Simulation summary

r2SCAN+rVV10 run on triclinic V2O5 [P1] finished: energy cost of exfoliation per unit area (ΔE_exf) = 18.6 meV/Å², E_exfol/atom = 61 meV atom⁻¹, vacuum level difference between the two sides of the monolayer = 0.37 eV, vertical distance between the top and bottom atoms of a layer = 2.42 Å